First-principles data

[PBEsol] Ca6CuAu2Bi3 (Immm): shear modulus (Hill average) = 26.74 GPa, Young's modulus (Hill average) = 67.20 GPa, highest zone-centre vibration of the computed cell = 195.0 cm⁻¹, energy of mixing from Ca2AuBi and Ca2CuBi in the Fm-3m structure = -0.216 meV/atom, Poisson's ratio (Hill average) = 0.257, longitudinal speed of sound in a polycrystal = 3.404 km/s
[PBEsol] Ga5N3O3 (No. 25): shear modulus (Hill average) = 47.13 GPa, Young's modulus (Hill average) = 124.2 GPa, highest zone-centre vibration of the computed cell = 832.6 cm⁻¹, Poisson's ratio (Hill average) = 0.317, longitudinal speed of sound in a polycrystal = 5.728 km/s, transverse speed of sound in a polycrystal = 2.964 km/s
[PBEsol] KHgSb (No. 194): shear modulus (Hill average) = 14.12 GPa, Young's modulus (Hill average) = 35.45 GPa, elastic constant C11 = 75.63 GPa, elastic constant C12 = 35.45 GPa, elastic constant C13 = 7.52 GPa, elastic constant C33 = 20.79 GPa
[PBEsol] FrRuCl2F4 (No. 2) (remark: not the ground state): shear modulus (Hill average) = 4.43 GPa, Young's modulus (Hill average) = 11.55 GPa, highest zone-centre vibration of the computed cell = 612.2 cm⁻¹, largest spin moment on one atom = 1.641 μB, Poisson's ratio (Hill average) = 0.303, longitudinal speed of sound in a polycrystal = 1.893 km/s
[PET-OMat-S (machine-learned potential)] K2PbSnBi2 (No. 156): shear modulus (Hill average) = 9.88 GPa, Young's modulus (Hill average) = 25.07 GPa, elastic constant C11 = 34.28 GPa, elastic constant C12 = 12.98 GPa, elastic constant C13 = 11.15 GPa, elastic constant C33 = 25.45 GPa
[EAM (force field)] TaNi2Cu (I-4m2): shear modulus (Hill average) = 73.86 GPa, Young's modulus (Hill average) = 197.1 GPa, elastic constant C11 = 285.4 GPa, elastic constant C12 = 209.4 GPa, elastic constant C13 = 154.3 GPa, elastic constant C33 = 219.2 GPa
[PBEsol] ScAlN2 (C2/m): shear modulus (Hill average) = 82.18 GPa, Young's modulus (Hill average) = 214.6 GPa, Poisson's ratio (Hill average) = 0.306, longitudinal speed of sound in a polycrystal = 9.009 km/s, transverse speed of sound in a polycrystal = 4.767 km/s
[SevenNet-0 (machine-learned potential)] Sr2ScO4 (No. 139): shear modulus (Hill average) = 48.73 GPa, Young's modulus (Hill average) = 127.9 GPa, elastic constant C11 = 201.6 GPa, elastic constant C12 = 58.21 GPa, elastic constant C13 = 72.22 GPa, elastic constant C33 = 213.8 GPa